formula; functional; remark; result
an adatom of Cl on free-standing monolayer phosphorene; HSE06; such sites, shapes and spins missed their lab check; "perpendicular height of the Cl atom above the sheet's outermost atomic plane for q = 0 2.29 angstrom; atomic charge of Cl by Bader partitioning, total charge 0 -0.48 e; M_tot (spin only, q = -1) 0.0 Bohr magnetons; separation between the Cl atom and its closest neighbour, P, for q = -1 2.51 angstrom; perpendicular height of the Cl atom above the sheet's outermost atomic plane for q = -1 2.56 angstrom; atomic charge of Cl by Bader partitioning, total charge -1 -0.65 e"
freestanding 1T-HfS₂ monolayer with one Cl adatom; HSE06; such sites, shapes and spins missed their lab check; "perpendicular height of the Cl atom above the sheet's outermost atomic plane for q = 0 2.32 angstrom; atomic charge of Cl by Bader partitioning, total charge 0 -0.29 e; M_tot (spin only, q = -1) 0.0 Bohr magnetons; separation between the Cl atom and its closest neighbour, Hf, for q = -1 2.43 angstrom; perpendicular height of the Cl atom above the sheet's outermost atomic plane for q = -1 1.81 angstrom; atomic charge of Cl by Bader partitioning, total charge -1 -0.63 e"
free-standing 2H-WSe₂ monolayer with an adsorbed Cl atom; HSE06; such sites, shapes and spins missed their lab check; "perpendicular height of the Cl atom above the sheet's outermost atomic plane for q = 0 2.51 angstrom; atomic charge of Cl by Bader partitioning, total charge 0 -0.39 e; M_tot (spin only, q = -1) 0.0 Bohr magnetons; separation between the Cl atom and its closest neighbour, Se, for q = -1 3.13 angstrom; perpendicular height of the Cl atom above the sheet's outermost atomic plane for q = -1 2.51 angstrom; atomic charge of Cl by Bader partitioning, total charge -1 -0.76 e"